According to B3LYP-D4/C-PCM with 12 explicit outer waters, [TiOF$_{2}$(OH)$_{2}$]²⁻(aq) (square pyramidal, singlet) has a mean bond length from Ti to F of 1.936 Å, a mean bond length from Ti to oxo of 1.694 Å, a mean bond length from Ti to hydroxide of 1.954 Å, a number of hydrogen bonds donated to the outer waters of 1 and a number of hydrogen bonds accepted from the outer waters of 10.